Computed values

* 3-layer stack of InSe in AbbA BccB AbbA stacking, anions in capital letters, lowest plane first, gate-doped equally from both sides, carrier distribution at 300 K, atoms not allowed to move: rev-vdW-DF2 with spin-orbit coupling (remark: not checked against measurements) share of the carriers on layer 1 from the bottom with 1×10¹³ electrons per cm² 0.32, share of the carriers on layer 2 from the bottom with 1×10¹³ electrons per cm² 0.37, share of the carriers on layer 3 from the bottom with 1×10¹³ electrons per cm² 0.32, share of the carriers on layer 1 from the bottom with 3×10¹³ electrons per cm² 0.32, share of the carriers on layer 2 from the bottom with 3×10¹³ electrons per cm² 0.35, share of the carriers on layer 3 from the bottom with 3×10¹³ electrons per cm² 0.32